Calculated properties

ωB97M-V/C-PCM//B3LYP-D4 gives the aqueous cleavage of the Ge-Ge bond of GeH2(GeH3)-GeH3 (a cluster model of germanium) by acid hydrolysis with H3O⁺ (3 further explicit waters, etchant at 1 mol/L, an alternative to the lowest path found, dissociative path) (remark: this method missed its lab check; rough, as a constrained structure stands in for a saddle; ωB97M-V's barriers for Ge and SiGe are far above those from measured etch rates) a Gibbs free energy barrier at 25 °C (largest rise from the reactants or any preceding minimum) of 218.1 kJ mol⁻¹.

r2SCAN on PBEsol geometries predicts that N lattice sites left vacant at random in zirconium mononitride (#225) (2.9 per 100 lattice sites, or 6% of the N sites) has a g(E_F), electronic density of states per atom at the Fermi level of 0.33 states/(eV atom).